| Compound | Space group | Method | Result |
|---|---|---|---|
| ZnFeSn2O6 | P1 | r²SCAN+U shifted to the HSE06 gap | theoretical absorption onset relative to the band gap 1.96 eV; direct absorption onset at α = 10 μm⁻¹ 4.17 eV; α at 589 nm (direct transitions only) 0.24 per μm; photovoltaic efficiency limit of a 0.5 μm film from direct optical transitions 7.3 % |
| Fr<sub>2</sub>Cu<sub>2</sub>Cl<sub>5</sub> | Imma | r²SCAN+rVV10 | average QTAIM charge of Fr 0.87 e; average QTAIM charge of Cu 0.83 e; average QTAIM charge of Cl -0.68 e |
| MgAt<sub>2</sub>O<sub>6</sub> | P2<sub>1</sub> | DFT (r2SCAN) | energy above hull (E<sub>hull</sub>) 0.0 meV/atom; density ρ 7.05 g cm⁻³; formation energy E<sub>f</sub> calculated with spin–orbit coupling (SOC) -0.866 eV atom⁻¹ |
| NaPtAlO<sub>4</sub> | Imma | DFT (r2SCAN) | modulus of rigidity (G) 62.4 GPa; E-modulus 165 GPa; Poisson's ratio (μ) 0.32; density ρ 6.60 g cm⁻³; bulk modulus 148 GPa; universal elastic anisotropy index 0.95 |
| Na(NH3)I | P21/m | r²SCAN+rVV10 | hole density-of-states effective mass 1.6 m0; effective density of states for holes at T = 300 K 5.2e+19 cm⁻³; valence-band separation E<sub>v1</sub> − E<sub>v2</sub> 0.23 eV |
| Bi<sub>2</sub>In<sub>3</sub>O<sub>8</sub> | C2/m | DFT (r2SCAN) | electric field gradient V<sub>zz</sub> at Bi -8.49 ×10²¹ V/m²; η<sub>Q</sub>(Bi) 0.39; absolute value of the nuclear quadrupole coupling constant of bismuth 86.6 MHz; highest-frequency Bi NQR line 14.2 MHz |
| SrCaAg2 | Amm2 | DFT (r2SCAN) | electric field gradient V<sub>zz</sub> at Sr 0.66 ×10²¹ V/m²; η<sub>Q</sub>(Sr) 0.95; absolute value of the nuclear quadrupole coupling constant of strontium 4.88 MHz; highest-frequency Sr NQR line 0.750 MHz; electric field gradient V<sub>zz</sub> at Ca 0.68 ×10²¹ V/m²; η<sub>Q</sub>(Ca) 0.51 |
| C<sub>9</sub>H<sub>10</sub>ClNO<sub>3</sub> | Cc | hybrid DFT (HSE06) | theoretical energy gap 5.00 eV |
| Ag<sub>3</sub>ReCl<sub>7</sub> | Cm | r²SCAN+rVV10 | electric field gradient V<sub>zz</sub> at Re -8.69 ×10²¹ V/m²; η<sub>Q</sub>(Re) 0.22; absolute value of the nuclear quadrupole coupling constant of rhenium 408 MHz; highest-frequency Re NQR line 121 MHz |
| Sc<sub>2</sub>MnAl<sub>3</sub> | R-3m | DFT (r2SCAN) | atomic volume 17.7 Å^3/atom |
| MnIr3Ga2 | Cmmm | DFT (r2SCAN) | atomic volume 13.9 Å^3/atom |
| SrNi<sub>3</sub>(CO<sub>3</sub>)<sub>4</sub> | R32 | r²SCAN+U | valence-band hole effective mass within the ab plane 2.2 m0; hole eff. mass (c direction) 5.7 m0 |